Computed values

| Formula | Space group | System | Method | Remark | Result |
|---|---|---|---|---|---|
| Ba₂ZnBi₂ | Ibam, no. 72 | uniaxially strained by +2.4% along [010] | PBEsol | - | strain-induced change in total energy 3.543 meV/atom; applied uniaxial stress (σ > 0 for tension) 1.316 GPa |
| Zr₆FeMg₅ | Immm, no. 71 | - | PBEsol | - | E_form 0.1 eV atom⁻¹ |
| ZrPd₅Ag₂ | I4/mmm, no. 139 | - | LAK | - | E_form -0.4 eV atom⁻¹ |
| Cd₂Hg₃Te₅ | R3m, no. 160 | - | Stillinger-Weber (force field) | - | polycrystalline shear modulus in the Voigt-Reuss-Hill approximation 16.51 GPa; Young's modulus (Voigt–Reuss–Hill average) 43.85 GPa; elastic constant C11 66.60 GPa; elastic constant C12 31.52 GPa; elastic constant C13 29.20 GPa; elastic constant C33 68.77 GPa |
| RuGa₂ | Fddd, no. 70 | under biaxial strain of +0.5% in the (001) plane | HSE06 | - | mean atomic volume 14 Å3/atom |
| Co₄CdIn₃ | P4/mmm, no. 123 | - | PBEsol+SOC | - | near-Fermi-level density of states (DOS, window half-width ≈ 0.2 eV) 0.643 states/eV per atom |
| CdHgSTe | P3m1, no. 156 | under biaxial strain of +1.5% in the (112̄0) plane | r2SCAN | - | lattice strain perpendicular to the (112̄0) planes -1.550 % |
| α-N | Pa3̄, no. 205 | pressure: 1.5 GPa | r²SCAN+D3(BJ) | doubtful: the pseudopotential, basis or grid may have caused an error | mean atomic volume 17 Å3/atom |
| TiFeNiZn | F4̄3m, no. 216 | - | PBEsol+SOC | - | near-Fermi-level density of states (DOS, window half-width ≈ 0.2 eV) 0.303 states/eV per atom |
| Rb2CuPo2 | Ibam | - | r2SCAN | - | mean atomic volume 40 Å3/atom |
| CsRbO₂ | Aem2, no. 39 | C2-type order, 50% pairs of dissimilar atoms | r2SCAN | - | calculated E_g 2.4 eV |
| Ti₆IrBi | Pm3̄, no. 200 | pressure: 1.5 GPa | PBEsol | - | calculated E_g 0.0 eV |
| Ti₃CoPt₂Si₃ | P3m1, no. 156 | under biaxial strain of -2% in the (0001) plane | r2SCAN | - | lattice strain perpendicular to the (0001) planes 2.132 % |
| C2N2O6S2 | C2/c | at 6 GPa | r²SCAN+D3(BJ) | - | conduction-band effective mass 2.74 mₑ |
| Ti2Ta5 | R-3m | on the lattice of Ti2Mo5 | PBEsol | - | calculated E_g 0.0 eV |
| In₄AlSb₅ | R3̄m, no. 166 | - | r2SCAN | - | mean atomic volume 27 Å3/atom |